First-principles data

When H2 adsorbed on a full inhibitor layer of (dimethylamino)trimethylsilane (bound by SiMe3(NMe2) + H* → SiC3H9* + C2H7N; 0.7 per nm²) on SiOCH model surface of methylated a-SiO2 (2.8 Si-CH3/nm², 1.4 OH/nm²) (A = 1.45 nm² per cell) is calculated with transition-state theory on optB88-vdW//r2SCAN+rVV10 (remark: r2SCAN+rVV10 missed its lab check on layers' densities and losses; one patch of a glass that a learned potential made; the slab may have a lower form), the lg(k_des/s⁻¹), molecular desorption, T = 150 °C is 11.7, the lg(k_des/s⁻¹), molecular desorption, T = 250 °C is 11.7, the lg(k_des/s⁻¹), molecular desorption, T = 350 °C is 11.6 and the lg(k_des/s⁻¹), molecular desorption, T = 450 °C is 11.5.